Simulation summary

Within B3LYP-D4/C-PCM, the intermediate in the aqueous cleavage of the Si-H bond of Si(SiH3)(OH)2-H (a cluster model of silicon) by HF2⁻ with NH4⁺ (3 further explicit waters, etchant at 1 mol/L, its parts already together, associative path; at this point: adduct) is found to have a length of the Si–H bond to the leaving group of 1.485 angstrom, an internuclear separation R(Si–F) of the new bond of 1.851 angstrom and an angle between the newly formed bond and the leaving-group bond of 86 deg. Within ωB97X-D3(BJ), the transition state of the gas-phase ligand exchange SiH2(CH2CH3)(N(CH3)2) + Zn(C2H5)2 → SiH(CH2CH3)2(N(CH3)2) + ZnH(C2H5) (on the singlet potential energy surface) is found to have a bond-breaking Si···H distance of 1.58 angstrom, a Si-H Mayer bond order (breaking bond) of 0.69, a bond-breaking Zn···C distance of 2.16 angstrom, a Zn-C Mayer bond order (breaking bond) of 0.47, an interatomic distance R(Si-C) of the incipient bond of 2.27 angstrom and a Mayer bond order of the incipient Si···C bond of 0.58.